Zn2Sn2BiAsSb2 in P1 was studied in r²SCAN, where its enthalpy of mixing ΔH_mix from the Cc end members ZnSnAsSb and ZnSnBiSb equals 8.621 meV/atom.